DFT results

a collision-limit estimate on r²SCAN-D4//PBE0-D3(BJ) predicts that the gas-phase reaction TaF5(PH3) → TaF5 + PH3 (remark: not checked against measurements) has an upper-limit estimate of log10(k∞ / s⁻¹) at T = 200 °C of 10.9, an upper-limit estimate of log10(k∞ / s⁻¹) at T = 300 °C of 11.9 and an upper-limit estimate of log10(k∞ / s⁻¹) at T = 400 °C of 12.6.